Calculated properties

crystal  space group  functional  result
RuFe₂Ta  F4̄3m  r2SCAN  states at the Fermi level 0.28 per eV per atom
Hf₄C₂AsTe  P6̄m2  r2SCAN  wavelength (dip in reflectance) 430 nm; reflectance (dip in reflectance) 33 %
PtNb₂S₆  C2/m  r2SCAN+rVV10  volume 19.4 Å³/atom
Ir₃Ce₂Si₅  Ibam  r2SCAN  mean Bader basin volume (Ce) 18.6 Å³; mean Bader basin volume (Ir) 22.7 Å³; mean Bader basin volume (Si) 13.0 Å³